Computed values

Sr2FeTaO6(001) surface [P2_1/c], top layer Sr2O2, then 2 O, from the bulk band edges | HSE06 | ionization potential: 4.65 eV
Ca3AlSb3(001) surface [Pnma], top layer Ca, then CaSb | r²SCAN+rVV10 | surface energy: 0.66 J/m²
Ba2YAlSe5 [P-1], F on Se's site, site 2i at 0.01 0.76 0.51 | HSE06 | transition level above valence band (+1/0): 2.48 eV | transition level below conduction band (+1/0): 0.05 eV
orthorhombic LaInO3, interstitial In (In_i) | DD-RSH-CAM | transition level above valence band (+3/+1): 3.74 eV | transition level below conduction band (+3/+1): 1.54 eV
CoTe2(01-13) surface [P-3m1], top layer Te, then Co | r²SCAN+rVV10 | work function: 5.06 eV
4H-SiC, Mg substituting for Si paired with interstitial C (Mg_Si–C_i) | r2SCAN (remark: Mg_Si–C_i can rearrange into a lower defect) | transition level above valence band (+1/0): 0.30 eV | transition level above valence band (0/-1): 1.52 eV | transition level above valence band (-1/-2): 2.13 eV
CaIr2Si2(001) surface [I4/mmm], top layer a half-occupied layer of Ca, then Si | r2SCAN | outer atoms move out from slab middle (Ca): -0.22 Å
SrSc2O4 [Pnma], interstitial O | r²SCAN with HSE06 band edges (remark: further charges may be stable) | transition level above valence band (0/-2): 2.78 eV | transition level below conduction band (0/-2): 2.38 eV
Mo2N(010) surface [Pbcn], top layer N, then 2 Mo | r2SCAN | tensile surface stress averaged over directions: 0.8 N/m
A-La2O3, Pd substituting for La (Pd_La) | r²SCAN with HSE06 band edges (remark: further charges may be stable) | transition level above valence band (-1/-3): 3.28 eV | transition level below conduction band (-1/-3): 2.01 eV
stannite Cu2HgSnS4 | r2SCAN | states at Fermi level with spin-orbit coupling: 0.002 per eV per atom
Cr2AlB2 MAB phase(110) surface, top layer a half-occupied layer of Al, then B | r2SCAN | work function: 4.57 eV
SrOs2O8 [C2/m] | r²SCAN+rVV10 | exfoliation energy: 24.2 meV/Å² | exfoliation energy: 82 meV/atom | exfoliation energy without relaxing the layer: 32.1 meV/Å²
BiCo2BP2O10 [P21/m], (100) surface, ending in B (out of BO2) over 2 O, 2 O (out of BO2) and O | r²SCAN+U | calculated gap at face: 3.16 eV
InTi4N3(10-11) surface [P6_3/mmc], top layer In, then Ti, Ti, N, TiN, In, N, Ti, Ti, Ti (out of TiN), Ti, N, N, N and TiN | r2SCAN | work function: 3.47 eV
MgSeO4 [Pnma], S substituting for O (S_O), site 4c at 0.12 0.25 0.79 | DD-RSH-CAM | transition level above valence band (+2/0): 3.32 eV | transition level below conduction band (+2/0): 5.12 eV